First-principles data

Crystal & Symmetry & Functional & Result \\
\hline
tetragonal RhFeZrSi2 & I-4m2 & r²SCAN & density of states at the Fermi energy 0.56 per eV per atom \\
monoclinic PaSc2Rb2S6 & C2/m & r2SCAN+rVV10 & elastic tensor component C11 87.9 GPa; elastic tensor component C12 27.2 GPa; elastic tensor component C13 18.0 GPa; elastic tensor component C22 91.1 GPa; elastic tensor component C23 20.7 GPa; elastic tensor component C33 63.8 GPa \\